Calculated properties

With WC, we obtain for ordered CuSn0.5Ge0.5P2 [I-4] a DOS near EF (about ±0.2 eV) of 0.489 states/eV per atom.
With HSE06, we obtain for Au6Pd [P4/mmm] a DOS near EF (about ±0.2 eV) of 0.233 states/eV per atom.
With r2SCAN, we obtain for TiGe [P63/mmc] a lattice constant a of 3.604 Å, a c of 6.369 Å, a ρ of 5.586 g/cc and an average distance from each atom to its closest neighbor of 2.620 Å. Experiment gives TiGe (orthorhombic, Pmm2) a density of 5.86 g/cm³.
Calculations on Ga2SSe2 [Imm2] with HSE06 yield an E_f of -0.72 eV per atom.
With PBEsol, we obtain for LuBi2O4Cl [P4/mmm] (remark: without LO-TO splitting) a highest optical phonon frequency at Γ of 543 cm^-1.
Calculations on HfTiC [Pmn21] with r2SCAN yield an E_f of -0.73 eV per atom.
With HSE06, we obtain for Ag2ZnSnSe3S [Cm] a calculated energy band gap of 0.81 eV.
Calculations on HfSnS4 [I-4] with PET-OMat-S (machine-learned potential) (remark: without LO-TO splitting) yield a highest optical phonon frequency at Γ of 375 cm^-1.